Simulation summary

We ran r²SCAN on HSE06 geometries on an O–Zr defect pair (Oᵢ–Zr_Y) in C-type yttrium sesquioxide (charge 0, spin 1/2, on the Y site with 6 O at a mean 2.28 Å, about C1 symmetry, nucleus: Zr with 7 O at 2.12 to 2.25 Å, part of the defect, 2.12 Å from the atom with the most spin) (remark: this charge is never the stable one) and found that its net spin on the atom (in its Voronoi cell) is -0.016 electrons.

We ran TASK on r²SCAN+rVV10 geometries on a polar Pca2_1 Hf₀.₅Zr₀.₅O₂(001) slab between the (110) faces of two tungsten electrodes shorted together (8 cation planes thick, ordered alloy, bcc W strained to fit the film, abrupt single-domain model, polarization counted from cubic fluorite, with Ti in place of all the outermost cations at its top interface, polarized toward the top interface) (remark: not checked against measurements) and found that its shift of the top interface's electron barrier from the stoichiometric interface's is 0.21 eV.

When the recoil ejection of In from the surface of In₀.₅Ga₀.₅As(110) surface without adsorbates (kick 50° from the outward normal at a random open azimuth to the In atom, which has 3 In-As bonds to the surface and lies 0.71 Å below the highest atom, 1.46 nm² cell at 0 K) is calculated with r²SCAN molecular dynamics (remark: not checked against measurements; may be off, as the trajectory didn't conserve energy well; it passes close to another atom; a weaker kick sends it skimming sideways, and might free it in the end; from the kinematics of one elastic head-on hit from behind, so not a sputtering threshold), the minimum He ion energy to give the threshold recoil is 72.6 eV, the minimum Ne ion energy to give the threshold recoil is 18.6 eV, the minimum Ar ion energy to give the threshold recoil is 12.3 eV, the minimum Kr ion energy to give the threshold recoil is 9.69 eV, the minimum Xe ion energy to give the threshold recoil is 9.49 eV and the minimum electron energy to give the threshold recoil is 365 keV.

When W on Si's site near the interface of pseudomorphic Si0.75Ge0.25 on Si(001) (2.0 Å into the Si from interface 1, at a site bonded to 4 Si) is calculated with DFT (r2SCAN) (remark: one site in one model; shallow levels aren't counted), the stable charge with the Fermi level at the VBM of Si0.75Ge0.25 is 0.00 e and the stable charge with the Fermi level at the CBM of Si0.75Ge0.25 is -1 e.

When an O atom (bonded to 2 In and 1 Ga; 2.79 Å from the defect) at interstitial H (charge -1; as H on metal; nearest metals Ga at 1.6 Å, In at 2.4 Å, In at 3.1 Å, In at 3.3 Å and Ga at 3.6 Å) in non-crystalline In-Ga oxide of metal composition In:Ga = 3:1 is calculated with HSE06 on r²SCAN geometries (remark: such values missed their lab check; a learned potential made the glass; usually not the lowest form at this charge; includes a lasting rearrangement of the glass), the quadrupole coupling C_Q of ¹⁷O is 5.91 MHz.

We ran DFT (r2SCAN) on diffusion of the F interstitial or interstitialcy along the Σ5 (310)[001] symmetric tilt grain boundary in rock-salt TiN (remark: not checked against measurements; may depend on the cell's width) and found that its migration barrier (along [1-30]) is 2.73 eV, its migration barrier in the easiest direction minus the bulk's is 1.16 eV and its migration barrier in the easiest direction minus the bulk's, plus the segregation energy is -4.23 eV.

We ran PBEsol ΔSCF on r²SCAN+rVV10 geometries on an N atom (in C4H13N2Si; bonded to 2 C and Si, and to Zn of the surface) of the adsorbed product of the step SiH(NMe2)3 → SiH(NMe2)2* + NMe2* on bare wurtzite ZnO(10-10) (coverage 0.75 per nm²) (remark: not checked against measurements; the product may have lower forms) and found that its core-level N 1s binding-energy shift (relative to N bonded to 2 C and Si in gaseous SiH(NMe2)3) is 1.19 eV.

We ran r²SCAN+rVV10 on a polar Pca2_1 ZrO₂(111) slab between the (0001) faces of two ruthenium electrodes shorted together (6 cation planes thick, hcp Ru strained to fit the film, abrupt single-domain model, polarization counted from cubic fluorite, with 1 O removed for each outermost cation at its top interface, polarized away from the top interface, at the interface that the polarization points away from) (remark: not checked against measurements) and found that its distance from the film's outermost cations to the electrode's first plane is 2.39 Å, its buckling of the electrode's first plane is 0.14 Å and its Bader charge of the nearer half of the electrode is -5.15 e/nm².

When a single Cr adatom at a B step (with a triangular microfacet) of Al(111) is calculated with DFT (PBEsol) (remark: the adatom is metastable, as it's lower once it enters or rearranges the surface), the energy at the step's foot relative to the terrace is -0.959 eV.

When the reaction La* + 3 HCl(g) + CO(g) → La vacancy holding 3 H + LaCl3(CO)(g) at a top La atom (originally bonded to 6 O) on bare h-La₂O₃(0001) slab (1.20 nm² cell) is calculated with HSE06-D3(BJ)//r²SCAN+rVV10 (remark: not checked against measurements), the overall reaction energy per atom removed is -1.46 eV.

We ran harmonic transition-state theory on r²SCAN+rVV10//rev-vdW-DF2 on the hfac (hexafluoroacetylacetonate) H-loss step Rh(hfac)(CO)₂* → Rh(CF₃C(O)CC(CF₃)O)(CO)₂* + H* on Rh(111) precovered with 5.7 CO per nm² (1.57 nm² cell, hfac: hexafluoroacetylacetonate) (remark: the same calculation in rev-vdW-DF2 missed its lab check on clean surfaces' barriers; the barrier may be too high, as the path starts above the reactants' lowest state; the slab's lower magnetic state isn't used; may be too fast, as any rise to the separated fragments isn't counted) and found that its log10 of the forward rate constant in s⁻¹ (200 °C) is -0.8, its log10 of the forward rate constant in s⁻¹ (300 °C) is 1.7, its log10 of the forward rate constant in s⁻¹ (400 °C) is 3.5 and its log10 of the reaction probability per collision from the gas (300 °C, if the layer doesn't block it) is 0.0.

We ran LC-ωPBE-D3(BJ)/SMD//B3LYP-D4 with no outer waters on the reaction [Ru(C₃H₄N₂)(H₂O)₅]²⁺ + C₃H₄N₂ ⇌ [Ru(C₃H₄N₂)₂(H₂O)₄]²⁺ + H₂O in aqueous solution (ligand, in any protonation state: imidazole) (remark: the same calculation in ωB97M-V/SMD missed its lab check; the method's mean absolute error on like measurements is 10.4 log units) and found that its log10 of the binding constant at 25 °C is 9.8.

We ran r²SCAN + T-matrix and Boltzmann transport on Ta at an interstitial site (Taᵢ) in 4H-carborundum (4H polytype, charge +3, no free-carrier scattering, 1e20 defects/cm³) (remark: this method missed its lab check on dopants that give free carriers; the defect's scattering is probably a little low) and found that its lattice thermal conductivity at 300 K (perpendicular to c) is 103 W/(m K) and its lattice thermal conductivity at 300 K (along c) is 90.4 W/(m K).

When SiCl₃ on Si-precovered (3.9 nm⁻²), Si-terminated NbSi₂(101̄2) (1.53 nm² cell) is calculated with rev-vdW-DF2 (remark: this method missed its lab check on clean surfaces; the surface itself rearranges; the search may have missed a lower arrangement of the layer), the formation energy (against HCl(g), SiH4(g) and H2(g)) is -3.48 eV and the change in adsorption energy from the clean surface (positive if weaker) is -0.17 eV.

When the formation of SiCl₃ and HBr from SiHCl₃ and a free Br atom via gas-phase abstraction is calculated with ωB97X-D3(BJ), the reaction entropy at 298 K and 1 bar is 29.2 J/(mol K) and the zero-point contribution to the reaction enthalpy is -8.2 kJ/mol.

When the aqueous cleavage of the Si-O bond of SiF3-OGa(OH)2(H2O) (a cluster model of a silicate of Ga) by HF with H3O⁺ (3 further explicit waters, etchant at 1 mol/L, its parts already together, associative path) is calculated with PBE0-D3(BJ)/SMD//B3LYP-D4 (remark: this method missed its lab check; includes the metal's uptake of water; the metal may hold too few waters; forms with a further bridge, which can be much lower, were left out), the Gibbs energy of the reactant complex relative to the separated reactants (25 °C) is -39.0 kJ/mol, the Gibbs energy of the first transition state relative to the separated reactants (Si-F forms, 25 °C) is -14.2 kJ/mol, the Gibbs energy of the first intermediate relative to the separated reactants (adduct, 25 °C) is -33.7 kJ/mol, the Gibbs energy of the second transition state relative to the separated reactants (2 H transfers, 25 °C) is -13.6 kJ/mol, the Gibbs energy of the second intermediate relative to the separated reactants (adduct, 25 °C) is -21.7 kJ/mol and the Gibbs energy of the third transition state relative to the separated reactants (Si-O forms and H transfer, 25 °C) is -7.5 kJ/mol.